DFT results

KAuSe(010) [Cmcm] (4.1 Å thick) was studied in PBEsol, where its E_vac − E_CBM equals 1.95 eV.
Within PBEsol, YMoN3(010) [Pmc21] (11.8 Å thick) is found to have an E_vac − E_CBM of 3.95 eV.
Within N12-SX, the (101) surface of CdO [I4/mcm] (8.0 Å film) is found to have an E_vac − E_CBM of 4.06 eV.
Within r2SCAN, a (001)-oriented film of BiAlO3 (thickness: approx. 10 Å, indexing: ordered cell, substitution: La for outermost Bi) is found to have an E_vac − E_CBM of 2.19 eV.